Relaxed structures from a DFT study of SiCl4 adsorbed on Si-terminated tetragonal MoSi2(112) precovered with 1.8 C6H6 per nm²

They can include metastable forms and reference structures, such as a clean host or a free molecule. Learned potentials proposed many of the starting structures, and made any amorphous part.

A slab (C18Cl4H18Mo32Si81), relaxed in rev-vdW-DF2 with the first 64 atoms held:
153
Lattice="12.8556 0 0 -0.0108 12.8556 0 0 0 27.5" pbc="T T F"
Si 0.033 0.033 6
Si 6.461 0.033 6
Si 3.244 3.247 6
Si 9.672 3.247 6
Si 0.028 6.461 6
Si 6.456 6.461 6
Si 3.239 9.675 6
Si 9.667 9.675 6
Si 4.03 0.817 6.673
Si 10.458 0.817 6.673
Si 0.814 4.031 6.673
Si 7.242 4.031 6.673
Si 4.025 7.245 6.673
Si 10.453 7.245 6.673
Si 0.808 10.459 6.673
Si 7.236 10.459 6.673
Mo 1.63 1.631 7.321
Mo 8.058 1.631 7.321
Mo 4.841 4.845 7.321
Mo 11.269 4.845 7.321
Mo 1.624 8.059 7.321
Mo 8.052 8.059 7.321
Mo 4.836 11.273 7.321
Mo 11.263 11.273 7.321
Si 5.657 2.445 7.968
Si 12.085 2.445 7.968
Si 2.44 5.659 7.968
Si 8.868 5.659 7.968
Si 5.652 8.873 7.968
Si 12.079 8.873 7.968
Si 2.435 12.087 7.968
Si 8.863 12.087 7.968
Si 0.015 0.015 8.641
Si 6.443 0.015 8.641
Si 3.226 3.229 8.641
Si 9.654 3.229 8.641
Si 0.01 6.443 8.641
Si 6.438 6.443 8.641
Si 3.221 9.657 8.641
Si 9.649 9.657 8.641
Mo 4.042 0.829 9.289
Mo 10.47 0.829 9.289
Mo 0.826 4.043 9.289
Mo 7.253 4.043 9.289
Mo 4.037 7.257 9.289
Mo 10.465 7.257 9.289
Mo 0.82 10.471 9.289
Mo 7.248 10.471 9.289
Si 1.642 1.643 9.937
Si 8.069 1.643 9.937
Si 4.853 4.857 9.937
Si 11.281 4.857 9.937
Si 1.636 8.071 9.937
Si 8.064 8.071 9.937
Si 4.847 11.285 9.937
Si 11.275 11.285 9.937
Si 5.639 2.427 10.609
Si 12.066 2.427 10.609
Si 2.422 5.641 10.609
Si 8.85 5.641 10.609
Si 5.633 8.855 10.609
Si 12.061 8.855 10.609
Si 2.417 12.069 10.609
Si 8.845 12.069 10.609
Mo 0.017 0.026 11.232
Mo 6.447 0.019 11.23
Mo 6.447 6.445 11.233
Mo 3.224 3.229 11.256
Mo 9.659 3.234 11.275
Mo 0.01 6.444 11.252
Mo 3.213 9.649 11.264
Mo 9.648 9.654 11.257
Si 0.797 4.037 11.846
Si 10.456 7.231 11.848
Si 4.026 0.819 11.873
Si 10.447 0.818 11.872
Si 7.242 4.02 11.872
Si 4.012 7.25 11.872
Si 0.813 10.447 11.872
Si 7.238 10.454 11.874
Si 1.654 1.624 12.698
Si 8.046 8.083 12.702
Si 4.843 11.28 12.744
Si 8.074 1.648 12.751
Si 11.264 4.841 12.766
Si 4.853 4.868 12.754
Si 1.625 8.061 12.798
Si 11.285 11.286 12.756
Mo 5.629 2.41 13.13
Mo 5.621 8.844 13.135
Mo 2.405 12.057 13.134
Mo 8.828 12.06 13.132
Mo 12.054 2.397 13.164
Mo 2.416 5.621 13.152
Mo 8.818 5.629 13.167
Mo 12.041 8.85 13.153
Si 0.093 0.077 13.815
Si 6.518 0.09 13.809
Si 0.029 6.46 13.845
Si 6.496 6.523 13.817
Si 3.318 3.214 13.876
Si 9.663 3.24 13.884
Si 3.244 9.682 13.882
Si 9.634 9.744 13.876
Si 0.911 3.855 14.282
Si 10.291 7.328 14.287
Si 4.13 0.581 14.481
Si 10.544 0.575 14.488
Si 6.984 4.121 14.487
Si 4.107 7.07 14.476
Si 0.628 10.549 14.477
Si 7.005 10.556 14.483
C 4.573 0.235 16.438
C 10.985 0.188 16.433
C 6.582 4.554 16.431
C 4.543 6.691 16.423
C 0.253 10.999 16.421
C 6.654 11.003 16.44
C 6.008 0.543 16.638
C 12.411 0.526 16.642
C 6.923 5.978 16.644
C 5.986 6.961 16.633
C 0.527 12.443 16.627
C 6.959 12.439 16.638
C 5.134 4.285 16.66
C 4.203 5.262 16.661
C 5.22 10.702 16.69
C 11.68 10.664 16.655
C 10.705 11.596 16.66
C 4.265 11.655 16.689
H 1.564 12.763 16.748
H 6.303 1.588 16.753
H 12.676 1.579 16.77
H 4.824 3.252 16.827
H 3.151 5.011 16.822
H 7.977 6.238 16.768
H 6.308 7.998 16.754
H 11.426 9.613 16.81
H 9.671 11.285 16.824
H 8.003 12.737 16.754
H 4.934 9.663 16.866
H 3.226 11.368 16.865
H 10.307 0.847 17.003
H 3.908 0.914 16.999
H 7.24 3.874 17
H 3.892 7.379 16.991
H 0.938 10.347 16.99
H 7.335 10.34 17.002
Cl 11.353 4.55 17.09
Cl 0.589 7.125 17.422
Si 11.826 6.173 18.224
Cl 10.238 7.455 18.26
Cl 12.264 5.585 20.121

A slab (C18Cl4H18Mo32Si81), relaxed in rev-vdW-DF2 with the first 64 atoms held:
153
Lattice="12.8556 0 0 -0.0108 12.8556 0 0 0 27.5" pbc="T T F"
Si 0.033 0.033 6
Si 6.461 0.033 6
Si 3.244 3.247 6
Si 9.672 3.247 6
Si 0.028 6.461 6
Si 6.456 6.461 6
Si 3.239 9.675 6
Si 9.667 9.675 6
Si 4.03 0.817 6.673
Si 10.458 0.817 6.673
Si 0.814 4.031 6.673
Si 7.242 4.031 6.673
Si 4.025 7.245 6.673
Si 10.453 7.245 6.673
Si 0.808 10.459 6.673
Si 7.236 10.459 6.673
Mo 1.63 1.631 7.321
Mo 8.058 1.631 7.321
Mo 4.841 4.845 7.321
Mo 11.269 4.845 7.321
Mo 1.624 8.059 7.321
Mo 8.052 8.059 7.321
Mo 4.836 11.273 7.321
Mo 11.263 11.273 7.321
Si 5.657 2.445 7.968
Si 12.085 2.445 7.968
Si 2.44 5.659 7.968
Si 8.868 5.659 7.968
Si 5.652 8.873 7.968
Si 12.079 8.873 7.968
Si 2.435 12.087 7.968
Si 8.863 12.087 7.968
Si 0.015 0.015 8.641
Si 6.443 0.015 8.641
Si 3.226 3.229 8.641
Si 9.654 3.229 8.641
Si 0.01 6.443 8.641
Si 6.438 6.443 8.641
Si 3.221 9.657 8.641
Si 9.649 9.657 8.641
Mo 4.042 0.829 9.289
Mo 10.47 0.829 9.289
Mo 0.826 4.043 9.289
Mo 7.253 4.043 9.289
Mo 4.037 7.257 9.289
Mo 10.465 7.257 9.289
Mo 0.82 10.471 9.289
Mo 7.248 10.471 9.289
Si 1.642 1.643 9.937
Si 8.069 1.643 9.937
Si 4.853 4.857 9.937
Si 11.281 4.857 9.937
Si 1.636 8.071 9.937
Si 8.064 8.071 9.937
Si 4.847 11.285 9.937
Si 11.275 11.285 9.937
Si 5.639 2.427 10.609
Si 12.066 2.427 10.609
Si 2.422 5.641 10.609
Si 8.85 5.641 10.609
Si 5.633 8.855 10.609
Si 12.061 8.855 10.609
Si 2.417 12.069 10.609
Si 8.845 12.069 10.609
Mo 3.228 3.239 11.233
Mo 9.657 3.233 11.23
Mo 9.659 9.659 11.232
Mo 0.015 0.012 11.256
Mo 6.435 0.007 11.264
Mo 0.015 6.448 11.275
Mo 6.435 6.442 11.257
Mo 3.221 9.657 11.252
Si 4.01 7.249 11.848
Si 0.813 10.443 11.846
Si 4.035 0.804 11.872
Si 10.46 0.812 11.873
Si 0.803 4.031 11.872
Si 7.236 4.033 11.874
Si 10.453 7.234 11.872
Si 7.223 10.464 11.872
Si 8.064 1.638 12.744
Si 4.865 4.838 12.701
Si 11.256 11.297 12.699
Si 1.652 1.643 12.754
Si 11.285 4.861 12.751
Si 1.62 8.054 12.766
Si 8.065 8.081 12.756
Si 4.837 11.274 12.798
Mo 5.627 2.414 13.135
Mo 12.049 2.417 13.13
Mo 8.84 5.624 13.132
Mo 8.832 12.057 13.134
Mo 2.409 5.609 13.167
Mo 5.628 8.834 13.152
Mo 12.031 8.842 13.165
Mo 2.396 12.062 13.152
Si 3.304 3.288 13.818
Si 9.728 3.304 13.81
Si 3.238 9.675 13.846
Si 9.71 9.735 13.816
Si 6.467 0.038 13.882
Si -0.001 0.105 13.875
Si 6.525 6.428 13.876
Si 0.02 6.452 13.884
Si 4.112 7.079 14.286
Si 0.637 10.551 14.283
Si 3.849 0.902 14.477
Si 10.221 0.916 14.481
Si 0.899 3.778 14.486
Si 7.338 3.799 14.482
Si 10.207 7.33 14.488
Si 7.325 10.28 14.477
C 3.466 1.336 16.424
C 9.868 1.357 16.438
C 1.328 3.374 16.43
C 7.779 3.446 16.439
C 9.817 7.77 16.433
C 7.772 9.904 16.421
C 3.735 2.78 16.635
C 10.174 2.791 16.642
C 2.752 3.716 16.645
C 9.213 3.752 16.642
C 10.154 9.196 16.645
C 9.215 10.177 16.63
C 2.037 0.996 16.659
C 8.433 1.057 16.685
C 1.06 1.926 16.657
C 7.479 2.011 16.686
C 8.369 7.499 16.658
C 7.437 8.475 16.654
H 0.026 1.615 16.822
H 4.772 3.102 16.759
H 11.219 3.088 16.761
H 3.011 4.77 16.771
H 9.51 4.796 16.762
H 8.058 6.465 16.821
H 6.386 8.221 16.807
H 11.207 9.461 16.775
H 9.535 11.214 16.754
H 1.776 12.799 16.819
H 8.146 0.018 16.858
H 6.44 1.724 16.858
H 4.153 0.685 16.992
H 10.546 0.691 17
H 0.647 4.031 16.998
H 7.113 4.125 17
H 10.474 7.091 17.003
H 7.119 10.588 16.99
Cl 1.326 8.104 17.101
Cl 3.893 10.203 17.433
Cl 4.244 6.992 18.241
Si 2.954 8.574 18.228
Cl 2.38 8.991 20.134

A slab (C18Cl4H18Mo32Si81), relaxed in rev-vdW-DF2 with the first 64 atoms held:
153
Lattice="12.8556 0 0 -0.0108 12.8556 0 0 0 27.5" pbc="T T F"
Si 0.033 0.033 6
Si 6.461 0.033 6
Si 3.244 3.247 6
Si 9.672 3.247 6
Si 0.028 6.461 6
Si 6.456 6.461 6
Si 3.239 9.675 6
Si 9.667 9.675 6
Si 4.03 0.817 6.673
Si 10.458 0.817 6.673
Si 0.814 4.031 6.673
Si 7.242 4.031 6.673
Si 4.025 7.245 6.673
Si 10.453 7.245 6.673
Si 0.808 10.459 6.673
Si 7.236 10.459 6.673
Mo 1.63 1.631 7.321
Mo 8.058 1.631 7.321
Mo 4.841 4.845 7.321
Mo 11.269 4.845 7.321
Mo 1.624 8.059 7.321
Mo 8.052 8.059 7.321
Mo 4.836 11.273 7.321
Mo 11.263 11.273 7.321
Si 5.657 2.445 7.968
Si 12.085 2.445 7.968
Si 2.44 5.659 7.968
Si 8.868 5.659 7.968
Si 5.652 8.873 7.968
Si 12.079 8.873 7.968
Si 2.435 12.087 7.968
Si 8.863 12.087 7.968
Si 0.015 0.015 8.641
Si 6.443 0.015 8.641
Si 3.226 3.229 8.641
Si 9.654 3.229 8.641
Si 0.01 6.443 8.641
Si 6.438 6.443 8.641
Si 3.221 9.657 8.641
Si 9.649 9.657 8.641
Mo 4.042 0.829 9.289
Mo 10.47 0.829 9.289
Mo 0.826 4.043 9.289
Mo 7.253 4.043 9.289
Mo 4.037 7.257 9.289
Mo 10.465 7.257 9.289
Mo 0.82 10.471 9.289
Mo 7.248 10.471 9.289
Si 1.642 1.643 9.937
Si 8.069 1.643 9.937
Si 4.853 4.857 9.937
Si 11.281 4.857 9.937
Si 1.636 8.071 9.937
Si 8.064 8.071 9.937
Si 4.847 11.285 9.937
Si 11.275 11.285 9.937
Si 5.639 2.427 10.609
Si 12.066 2.427 10.609
Si 2.422 5.641 10.609
Si 8.85 5.641 10.609
Si 5.633 8.855 10.609
Si 12.061 8.855 10.609
Si 2.417 12.069 10.609
Si 8.845 12.069 10.609
Mo 3.228 3.239 11.233
Mo 9.657 3.233 11.23
Mo 9.659 9.659 11.232
Mo 0.015 0.013 11.256
Mo 6.435 0.007 11.264
Mo 0.015 6.448 11.275
Mo 6.435 6.442 11.257
Mo 3.221 9.657 11.252
Si 4.01 7.249 11.848
Si 0.814 10.443 11.846
Si 4.035 0.804 11.873
Si 10.46 0.812 11.873
Si 0.803 4.031 11.872
Si 7.236 4.033 11.874
Si 10.453 7.234 11.872
Si 7.223 10.464 11.872
Si 8.064 1.638 12.744
Si 4.865 4.839 12.702
Si 11.256 11.297 12.699
Si 1.652 1.643 12.754
Si 11.285 4.861 12.751
Si 1.62 8.054 12.766
Si 8.065 8.081 12.756
Si 4.837 11.274 12.799
Mo 5.627 2.415 13.135
Mo 12.048 2.417 13.131
Mo 8.84 5.624 13.132
Mo 8.832 12.057 13.134
Mo 2.41 5.609 13.167
Mo 5.628 8.834 13.152
Mo 12.031 8.842 13.165
Mo 2.396 12.062 13.152
Si 3.305 3.289 13.817
Si 9.728 3.305 13.81
Si 3.238 9.675 13.845
Si 9.71 9.735 13.816
Si 6.467 0.039 13.882
Si -0.001 0.107 13.876
Si 6.525 6.428 13.876
Si 0.02 6.452 13.884
Si 4.11 7.082 14.287
Si 0.633 10.555 14.282
Si 3.85 0.902 14.477
Si 10.22 0.917 14.481
Si 0.899 3.778 14.486
Si 7.337 3.8 14.482
Si 10.208 7.33 14.488
Si 7.325 10.279 14.477
C 3.468 1.339 16.424
C 9.868 1.358 16.439
C 1.33 3.377 16.43
C 7.779 3.447 16.439
C 9.817 7.77 16.433
C 7.773 9.904 16.421
C 3.737 2.783 16.634
C 10.174 2.792 16.642
C 2.753 3.719 16.644
C 9.213 3.753 16.642
C 10.155 9.196 16.645
C 9.216 10.177 16.63
C 2.039 0.999 16.661
C 8.432 1.058 16.686
C 1.062 1.929 16.658
C 7.478 2.012 16.686
C 8.37 7.499 16.658
C 7.437 8.475 16.654
H 0.028 1.618 16.825
H 4.774 3.105 16.757
H 11.218 3.088 16.761
H 3.013 4.773 16.769
H 9.51 4.797 16.762
H 8.059 6.465 16.822
H 6.387 8.221 16.808
H 11.208 9.461 16.774
H 9.536 11.214 16.752
H 1.778 12.802 16.822
H 8.145 0.019 16.858
H 6.439 1.725 16.859
H 4.155 0.689 16.993
H 10.546 0.692 17
H 0.649 4.034 16.998
H 7.113 4.126 17
H 10.475 7.091 17.003
H 7.12 10.588 16.99
Cl 1.321 8.175 17.104
Cl 3.917 10.245 17.41
Si 2.957 8.638 18.224
Cl 4.224 7.037 18.253
Cl 2.389 9.086 20.125

A slab (C18Cl4H18Mo32Si81), relaxed in rev-vdW-DF2 with the first 64 atoms held:
153
Lattice="12.8556 0 0 -0.0108 12.8556 0 0 0 27.5" pbc="T T F"
Si 0.033 0.033 6
Si 6.461 0.033 6
Si 3.244 3.247 6
Si 9.672 3.247 6
Si 0.028 6.461 6
Si 6.456 6.461 6
Si 3.239 9.675 6
Si 9.667 9.675 6
Si 4.03 0.817 6.673
Si 10.458 0.817 6.673
Si 0.814 4.031 6.673
Si 7.242 4.031 6.673
Si 4.025 7.245 6.673
Si 10.453 7.245 6.673
Si 0.808 10.459 6.673
Si 7.236 10.459 6.673
Mo 1.63 1.631 7.321
Mo 8.058 1.631 7.321
Mo 4.841 4.845 7.321
Mo 11.269 4.845 7.321
Mo 1.624 8.059 7.321
Mo 8.052 8.059 7.321
Mo 4.836 11.273 7.321
Mo 11.263 11.273 7.321
Si 5.657 2.445 7.968
Si 12.085 2.445 7.968
Si 2.44 5.659 7.968
Si 8.868 5.659 7.968
Si 5.652 8.873 7.968
Si 12.079 8.873 7.968
Si 2.435 12.087 7.968
Si 8.863 12.087 7.968
Si 0.015 0.015 8.641
Si 6.443 0.015 8.641
Si 3.226 3.229 8.641
Si 9.654 3.229 8.641
Si 0.01 6.443 8.641
Si 6.438 6.443 8.641
Si 3.221 9.657 8.641
Si 9.649 9.657 8.641
Mo 4.042 0.829 9.289
Mo 10.47 0.829 9.289
Mo 0.826 4.043 9.289
Mo 7.253 4.043 9.289
Mo 4.037 7.257 9.289
Mo 10.465 7.257 9.289
Mo 0.82 10.471 9.289
Mo 7.248 10.471 9.289
Si 1.642 1.643 9.937
Si 8.069 1.643 9.937
Si 4.853 4.857 9.937
Si 11.281 4.857 9.937
Si 1.636 8.071 9.937
Si 8.064 8.071 9.937
Si 4.847 11.285 9.937
Si 11.275 11.285 9.937
Si 5.639 2.427 10.609
Si 12.066 2.427 10.609
Si 2.422 5.641 10.609
Si 8.85 5.641 10.609
Si 5.633 8.855 10.609
Si 12.061 8.855 10.609
Si 2.417 12.069 10.609
Si 8.845 12.069 10.609
Mo 0.016 0.026 11.233
Mo 6.446 0.019 11.23
Mo 6.448 6.445 11.233
Mo 3.223 3.229 11.256
Mo 9.659 3.234 11.274
Mo 0.009 6.443 11.252
Mo 3.213 9.65 11.264
Mo 9.648 9.654 11.256
Si 0.8 4.034 11.85
Si 10.455 7.231 11.85
Si 4.024 0.819 11.873
Si 10.446 0.818 11.871
Si 7.242 4.02 11.872
Si 4.012 7.251 11.872
Si 0.814 10.446 11.873
Si 7.238 10.454 11.873
Si 1.653 1.626 12.703
Si 8.046 8.084 12.702
Si 4.841 11.28 12.744
Si 8.073 1.649 12.756
Si 11.261 4.839 12.757
Si 4.852 4.868 12.755
Si 1.627 8.063 12.801
Si 11.285 11.286 12.755
Mo 5.627 2.41 13.13
Mo 5.62 8.844 13.134
Mo 2.404 12.057 13.135
Mo 8.826 12.059 13.13
Mo 12.053 2.397 13.167
Mo 2.416 5.621 13.151
Mo 8.819 5.628 13.168
Mo 12.04 8.849 13.152
Si 0.091 0.078 13.816
Si 6.515 0.091 13.809
Si 0.025 6.46 13.839
Si 6.496 6.524 13.816
Si 3.311 3.216 13.875
Si 9.663 3.24 13.886
Si 3.242 9.681 13.883
Si 9.633 9.745 13.875
Si 0.895 3.873 14.293
Si 10.287 7.332 14.292
Si 4.123 0.591 14.48
Si 10.537 0.573 14.485
Si 6.979 4.123 14.487
Si 4.106 7.073 14.476
Si 0.62 10.552 14.478
Si 6.997 10.561 14.481
C 4.564 0.24 16.436
C 10.968 0.179 16.431
C 6.584 4.554 16.433
C 4.551 6.694 16.42
C 0.239 10.999 16.421
C 6.643 11.005 16.438
C 5.998 0.545 16.64
C 12.391 0.523 16.647
C 6.929 5.977 16.648
C 5.995 6.963 16.631
C 0.509 12.443 16.631
C 6.948 12.44 16.64
C 5.135 4.289 16.661
C 4.207 5.268 16.661
C 5.206 10.705 16.681
C 11.668 10.657 16.662
C 10.69 11.587 16.66
C 4.253 11.66 16.681
H 6.295 1.59 16.759
H 12.65 1.577 16.776
H 4.823 3.256 16.829
H 3.154 5.02 16.822
H 7.984 6.236 16.779
H 6.316 7.999 16.755
H 11.418 9.605 16.825
H 4.918 9.666 16.849
H 9.657 11.275 16.828
H 3.213 11.373 16.848
H 7.992 12.736 16.76
H 1.545 12.764 16.756
H 10.284 0.835 16.996
H 3.898 0.918 16.997
H 7.239 3.871 16.999
H 3.906 7.389 16.982
H 7.319 10.339 17.001
H 0.932 10.354 16.985
Cl 0.882 7.336 17.089
Si 1.326 7.763 19.035
Cl 2.751 9.223 19.088
Cl 2.041 6.09 19.945
Cl 12.504 8.42 19.981
